An O atom (bonded to 1 In, 1 Ga and 2 Zn at 1.85 to 2.14 Å) in amorphous indium gallium zinc oxide with an atomic ratio of In:Ga:Zn = 5:1:6 (defect-free, quenched sample 7) was studied in HSE06 on r²SCAN geometries (remark: such values missed their lab check; a learned potential made the glass; the sign means little, as η is near 1), where its ¹⁷O C_Q equals 1.76 MHz.

Within r2SCAN, an O atom (bonded to 1 In, 1 Ga and 1 Zn at 1.88 to 2.19 Å) in amorphous indium gallium zinc oxide with an atomic ratio of In:Ga:Zn = 2:1:1 (defect-free, quenched sample 8) (remark: such values missed their lab check; a learned potential made the glass) is found to have a ¹⁷O C_Q of 4.04 MHz and a quadrupolar asymmetry parameter ηQ of 0.42.

An O atom (bonded to 4 In; to 3 In without the defect; 3.26 Å from the defect) at an O vacancy (charge +2; the missing O was bonded to 3 In and 1 Zn; nearest metals Zn at 2.1 Å, In at 2.4 Å, In at 2.5 Å, In at 2.6 Å and In at 3.1 Å) in amorphous In-Zn oxide (In:Zn = 5:1) was studied in r2SCAN (remark: such values missed their lab check; a learned potential made the glass), where its ¹⁷O C_Q equals 3.14 MHz and its quadrupolar asymmetry parameter ηQ equals 0.56.

Within r2SCAN, an O atom (bonded to 1 In and 3 Zn; 3.19 Å from the defect) at an O vacancy (charge +2; the missing O was bonded to 1 In and 3 Zn; nearest metals Zn at 2.2 Å, Zn at 2.2 Å, In at 2.6 Å, Zn at 2.6 Å and Zn at 3.5 Å) in amorphous InZnO_x (In/Zn = 1/3) (remark: such values missed their lab check; a learned potential made the glass) is found to have a ¹⁷O C_Q of -3.49 MHz and a quadrupolar asymmetry parameter ηQ of 0.13.

An O atom (bonded to 2 In and 1 Ga; to 1 In, 1 Ga and 2 Zn without the defect; 2.87 Å from the defect) at an O vacancy (charge +2; the missing O was bonded to 2 In, 1 Ga and 1 Zn; nearest metals Ga at 1.6 Å, Zn at 2.1 Å, In at 2.6 Å, In at 2.8 Å and Zn at 3.4 Å) in amorphous In-Ga-Zn oxide (In:Ga:Zn = 2:1:2) was studied in r2SCAN (remark: such values missed their lab check; a learned potential made the glass), where its ¹⁷O C_Q equals 5.21 MHz and its quadrupolar asymmetry parameter ηQ equals 0.77.

An O atom (bonded to 3 Ga; to 2 Ga without the defect; 2.69 Å from the defect) at an O vacancy holding two H (charge 0; as two H on metals; the missing O was bonded to 3 Ga; nearest metals Ga at 1.7 Å, Ga at 2.1 Å, Ga at 2.9 Å, Ga at 3.2 Å and Ga at 3.5 Å) in Ga2O3 (amorphous) was studied in LAK on r²SCAN geometries (remark: such values missed their lab check; a learned potential made the glass), where its ¹⁷O C_Q equals 4.18 MHz.

Within r2SCAN, an O atom (bonded to 3 In and 1 Ga; 2.35 Å from the defect) at interstitial H (charge -1; as a hydroxyl; nearest metals In at 2.6 Å, In at 2.7 Å, In at 2.7 Å, In at 2.8 Å and In at 2.9 Å) in amorphous indium gallium zinc oxide with an atomic ratio of In:Ga:Zn = 2:3:1 (remark: such values missed their lab check; a learned potential made the glass; it may ionize in a larger cell; metals trap two of the electrons, and in HSE06 such forms are almost never as stable as charge +1; includes a lasting rearrangement of the glass) is found to have a ¹⁷O C_Q of 2.89 MHz and a quadrupolar asymmetry parameter ηQ of 0.30.

An O atom (bonded to 3 Ga; 3.60 Å from the defect) at interstitial H (charge -1; as a hydroxyl; nearest metals Ga at 2.3 Å, Ga at 2.4 Å, Ga at 2.6 Å, Ga at 2.7 Å and Zn at 3.1 Å) in amorphous GaZnO_x (Ga/Zn = 5/1) was studied in LAK on r²SCAN geometries (remark: such values missed their lab check; a learned potential made the glass; metals trap two of the electrons), where its ¹⁷O C_Q equals 5.86 MHz.

An O atom (bonded to 3 In; 2.97 Å from the defect) at an O vacancy holding one H (charge +1; as H on metal; the missing O was bonded to 2 In and 2 Ga; nearest metals Ga at 2.1 Å, In at 2.2 Å, Ga at 2.4 Å, In at 2.9 Å and In at 3.4 Å) in amorphous InGaO_x (In/Ga = 1/1) was studied in r2SCAN (remark: such values missed their lab check; a learned potential made the glass; the structure isn't a minimum in HSE06), where its ¹⁷O C_Q equals 4.10 MHz and its quadrupolar asymmetry parameter ηQ equals 0.57.

Within r2SCAN, an O atom (bonded to 2 In and 1 Zn; to 3 In and 1 Zn without the defect; 1.96 Å from the defect) at interstitial H (charge +1; as a hydroxyl; nearest metals Zn at 2.3 Å, Ga at 2.5 Å, In at 2.6 Å, In at 3.4 Å and In at 3.4 Å) in amorphous indium gallium zinc oxide with an atomic ratio of In:Ga:Zn = 4:1:1 (remark: such values missed their lab check; a learned potential made the glass; includes a lasting rearrangement of the glass) is found to have a ¹⁷O C_Q of 3.08 MHz and a quadrupolar asymmetry parameter ηQ of 0.23.

An O atom (bonded to 3 Ga; 2.30 Å from the defect) at interstitial H (charge -1; as H on metal; nearest metals Ga at 1.7 Å, Ga at 1.8 Å, Ga at 2.7 Å, Ga at 3.2 Å and Ga at 3.2 Å) in amorphous InGaO_x (In/Ga = 1/5) was studied in LAK on r²SCAN geometries (remark: such values missed their lab check; a learned potential made the glass; usually not the lowest form at this charge), where its ¹⁷O C_Q equals 5.35 MHz.

An O atom (neighbours Ga at 1.91 Å (which has 4 O), Zn at 2.05 Å (4 O), In at 2.27 Å (5 O), In at 2.32 Å (5 O); 2.73 Å from the defect) at an O vacancy (charge 0; the missing O was bonded to 3 In; nearest metals In at 1.7 Å, In at 1.9 Å, In at 2.0 Å, In at 3.6 Å and Zn at 3.7 Å) in amorphous indium gallium zinc oxide with an atomic ratio of In:Ga:Zn = 3:1:1 was studied in HSE06 on r²SCAN geometries (remark: such values missed their lab check; a learned potential made the glass), where its ¹⁷O C_Q equals 3.84 MHz and its quadrupolar asymmetry parameter ηQ equals 0.48.

Within HSE06 on r²SCAN geometries, an O atom (bonded to 3 In and 1 Ga; to 3 In without the defect; 3.52 Å from the defect) at interstitial H (charge +1; as a hydroxyl; nearest metals Ga at 2.4 Å, In at 2.6 Å, In at 2.8 Å, In at 2.9 Å and Zn at 3.2 Å) in amorphous In-Ga-Zn oxide (In:Ga:Zn = 10:1:1) (remark: such values missed their lab check; a learned potential made the glass; includes a lasting rearrangement of the glass) is found to have a ¹⁷O C_Q of -2.16 MHz.

An O atom (bonded to 1 Ga and 2 Zn; 3.57 Å from the defect) at an O vacancy (charge +2; the missing O was bonded to 3 Ga; nearest metals Ga at 1.8 Å, Ga at 1.8 Å, Ga at 2.3 Å, Zn at 3.3 Å and Zn at 3.4 Å) in amorphous GaZnO_x (Ga/Zn = 1/1) was studied in HSE06 on r²SCAN geometries (remark: such values missed their lab check; a learned potential made the glass; includes a lasting rearrangement of the glass), where its ¹⁷O C_Q equals 4.41 MHz.

An O atom (bonded to 2 In and 2 Zn; 2.78 Å from the defect) at an O vacancy (charge 0; the missing O was bonded to 5 Zn; nearest metals Zn at 1.7 Å, Zn at 1.8 Å, Zn at 2.0 Å, Zn at 2.1 Å and Zn at 2.5 Å) in amorphous InZnO_x (In/Zn = 1/2) was studied in HSE06 on r²SCAN geometries (remark: such values missed their lab check; a learned potential made the glass; it may ionize in a larger cell), where its ¹⁷O C_Q equals -1.55 MHz.

Within LAK on r²SCAN geometries, an O atom (bonded to 3 Ga; 3.63 Å from the defect) at an O vacancy holding two H (charge +2; as one H on metal and a hydroxyl; the missing O was bonded to 4 Zn; nearest metals Zn at 1.8 Å, Zn at 1.9 Å, Zn at 2.1 Å, Zn at 2.4 Å and Zn at 3.4 Å) in amorphous GaZnO_x (Ga/Zn = 1/2) (remark: such values missed their lab check; a learned potential made the glass) is found to have a ¹⁷O C_Q of 5.44 MHz.

Within r2SCAN, an O atom (bonded to 1 In and 2 Ga; 3.88 Å from the defect) at interstitial H (charge -1; as H on metal; nearest metals Zn at 1.6 Å, Zn at 1.8 Å, Zn at 2.9 Å, In at 3.3 Å and Ga at 3.5 Å) in amorphous indium gallium zinc oxide with an atomic ratio of In:Ga:Zn = 1:2:1 (remark: such values missed their lab check; a learned potential made the glass; usually not the lowest form at this charge; includes a lasting rearrangement of the glass) is found to have a ¹⁷O C_Q of 4.86 MHz and a quadrupolar asymmetry parameter ηQ of 0.38.

Within HSE06 on r²SCAN geometries, an O atom (bonded to 2 In and 1 Ga; 3.47 Å from the defect) at interstitial H (charge -1; as a hydroxyl; nearest metals In at 2.1 Å, In at 2.4 Å, In at 2.4 Å, In at 2.7 Å and In at 2.8 Å) in amorphous InGaO_x (In/Ga = 2/1) (remark: such values missed their lab check; a learned potential made the glass; the structure isn't a minimum in HSE06; it may ionize in a larger cell; metals trap two of the electrons, and in HSE06 such forms are almost never as stable as charge +1) is found to have a ¹⁷O C_Q of 5.06 MHz.

Within LAK on r²SCAN geometries, an O atom (bonded to 2 In and 2 Zn; 2.72 Å from the defect) at an O vacancy (charge +2; the missing O was bonded to 3 In; nearest metals In at 2.4 Å, In at 2.5 Å, Zn at 2.8 Å, In at 3.2 Å and In at 3.4 Å) in amorphous InZnO_x (In/Zn = 2/1) (remark: such values missed their lab check; a learned potential made the glass) is found to have a ¹⁷O C_Q of 3.60 MHz.

Within r2SCAN, an O atom (bonded to 3 In and 1 Zn; 3.64 Å from the defect) at an O vacancy (charge +2; the missing O was bonded to 3 In and 1 Zn; nearest metals In at 2.2 Å, Zn at 2.4 Å, In at 2.4 Å, In at 2.5 Å and Zn at 2.8 Å) in amorphous indium gallium zinc oxide with an atomic ratio of In:Ga:Zn = 2:1:3 (remark: such values missed their lab check; a learned potential made the glass) is found to have a ¹⁷O C_Q of 2.90 MHz and a quadrupolar asymmetry parameter ηQ of 0.36.

An O atom (bonded to 3 In; to 4 In without the defect; 2.40 Å from the defect) at an O vacancy holding one H (charge -1; as H on metal; the missing O was bonded to 4 In; nearest metals In at 1.7 Å, In at 2.3 Å, In at 2.4 Å, In at 2.7 Å and In at 3.2 Å) in amorphous In-Ga oxide (In:Ga = 3:1) was studied in LAK on r²SCAN geometries (remark: such values missed their lab check; a learned potential made the glass; it may ionize in a larger cell; metals trap two of the electrons, and in HSE06 such forms are almost never as stable as charge +1), where its ¹⁷O C_Q equals 3.34 MHz.

Within r2SCAN, an O atom (bonded to 1 In and 2 Ga at 1.83 to 2.27 Å) in amorphous indium gallium zinc oxide with an atomic ratio of In:Ga:Zn = 1:4:1 (defect-free, quenched sample 5) (remark: such values missed their lab check; a learned potential made the glass) is found to have a ¹⁷O C_Q of 5.43 MHz and a quadrupolar asymmetry parameter ηQ of 0.39.

Within LAK on r²SCAN geometries, an O atom (bonded to 2 In, 1 Ga and 1 Zn; 3.06 Å from the defect) at an O vacancy holding one H (charge -1; as H on metal; the missing O was bonded to 2 In and 2 Ga; nearest metals Ga at 1.6 Å, Ga at 1.7 Å, In at 2.5 Å, In at 2.9 Å and In at 3.5 Å) in amorphous indium gallium zinc oxide with an atomic ratio of In:Ga:Zn = 3:2:1 (remark: such values missed their lab check; a learned potential made the glass; metals trap two of the electrons, and in HSE06 such forms are almost never as stable as charge +1; includes a lasting rearrangement of the glass) is found to have a ¹⁷O C_Q of -2.49 MHz.

An O atom (bonded to 2 In and 2 Zn at 2.06 to 2.22 Å) in amorphous InZnO_x (In/Zn = 1/5) (defect-free, quenched sample 5) was studied in HSE06 on r²SCAN geometries (remark: such values missed their lab check; a learned potential made the glass), where its ¹⁷O C_Q equals 3.93 MHz.